Calculated properties

## Sr₂As₇I (101) [P2₁/m]
r2SCAN meta-GGA results
surface energy σ: 0.21 J/m²

## Ta₂₆C₂₇ [Fm3̄m]
r2SCAN meta-GGA results
calculated band-gap energy: 0.00 eV

## CdSiN₂ (210) [Pna2₁]
r2SCAN meta-GGA results
surface energy σ: 1.82 J/m²

## CaLa₂ZrO₆ [P2₁]
r2SCAN meta-GGA results
magnetic moment per atom: 0.00 μB per atom

## Si₃As₄Te₁₂ [I4̄3d]
r2SCAN+rVV10 results
ΔEf: 0.07 eV per atom

## Fe₂₃B₆ (010) [Cmmm]
RPBE results
energy of nitrogen adsorption with the revised Perdew–Burke–Ernzerhof (RPBE) functional: -0.03 eV

## ThMg34B70 [P6/m]
r2SCAN meta-GGA results
magnetic moment per atom: 0.00 μB per atom

## Sc₆AgPb (0001) [P6̄m2]
r2SCAN meta-GGA results
surface energy σ: 1.14 J/m²

## Hf5Re3Hg3 [P4/nmm]
r2SCAN meta-GGA results
B0: 137 GPa

## IrTa₇Nb₇ReO₄₀ (001) [Cm]
r2SCAN meta-GGA results
surface energy σ: 0.70 J/m²

## Mg3Pt3Au2B [C2/m]
r2SCAN meta-GGA results
average volume per atom: 15.7 A^3/atom

## NaHf₅Ge₅Sb₅ [P4/nmm]
r2SCAN+rVV10 results
average volume per atom: 20.8 A^3/atom

## Bi₆MoO₉Cl₆ [C2/m], gap: HSE06, wavelength: 589, thickness: 500
r2SCAN with spin-orbit coupling, by independent particles and with the shift to HSE06's gap, at 589 nm results
refractive index at 589 nm including spin-orbit coupling (for photon energies below the direct gap): 2.47
birefringence at 589 nm (if below the direct band gap, with SOC): 0.118

## Ba2GaTaO6 [Fm-3m]
HSE06 hybrid DFT results
calculated minimum direct band gap: 5.52 eV
calculated electronic band gap Eg with SOC included: 5.43 eV

## Zn₂Be₈Se₇S₃ [P1]
G0W0 with spin-orbit coupling results
calculated band-gap energy: 4.19 eV

## CuPt2O3 [Ama2]
r2SCAN meta-GGA results
B0: 189 GPa